First-principles data

At the HSE06 level, Zr6PdSb (Pm-3) shows a calculated bandgap energy of 0.00 eV. At the HSE12s level, alpha-quartz GeO2 (P3121) (+1.6% uniaxial strain along [1-100]) shows a calculated bandgap energy of 5.88 eV. Experiment gives unstrained GeO2 (hexagonal, quartz type, P3121) a band gap of 6.6 eV. At the DSH level, ordered Cd0.5Hg0.5S (C2) shows a calculated bandgap energy of 1.63 eV. At the r²SCAN level, PbCdSe2 (R-3m) (-1% uniaxial strain along [0001]) shows a calculated bandgap energy of 0.71 eV. According to HSE06, AlZnAu2Li (P3m1) (on the lattice of MgAu2ZnAl) has a calculated bandgap energy of 0.00 eV. At the HSEsol level, HgLiRbF6 (P312) (on the lattice of KLiHgF6) shows a calculated bandgap energy of 0.00 eV. At the LDA level, PtPd5 (P4/mmm) (on the lattice of Pd5Ni) shows a calculated bandgap energy of 0.00 eV. According to HSE06, ZrHfCN (Pmma) has a calculated bandgap energy of 0.00 eV. At the HSE06 level, CuGe2Sb3 (Imm2) shows a calculated bandgap energy of 0.00 eV. According to HSE06, MgNaAsO4 (I-4) has a calculated bandgap energy of 5.79 eV. At the HSE06 level, AuNiTi2 (P4mm) (+2.4% biaxial strain in the (100) plane) shows a calculated bandgap energy of 0.00 eV. According to r²SCAN+rVV10, PtHf3S3Se5 (P3m1) (+2% biaxial strain in the (0001) plane) has a calculated bandgap energy of 0.56 eV.